DFT results

CuSi (Immm); DFT-PBEsol; bulk modulus B 130 GPa
Au₃PbPd₆ (P2₁/m); DFT-r2SCAN; bulk modulus B 154 GPa
AgH₇C₅O₂ (P2₁/c); r2SCAN+rVV10; bulk modulus B 20 GPa
Cl₄GaNa (P2₁2₁2₁); DFT-r2SCAN; bulk modulus B 11 GPa
As₇Ge₄InRb₂ (Cm); r2SCAN+rVV10; bulk modulus B 25 GPa
CsLaMgTe₃ (Cmcm); r2SCAN+rVV10; bulk modulus B 19 GPa
Ca₇F₄₈InNb₈ (P-1); DFT-r2SCAN; bulk modulus B 6 GPa
Sb₃SeZr₅ (P6₃/mcm); DFT-PBEsol; bulk modulus B 122 GPa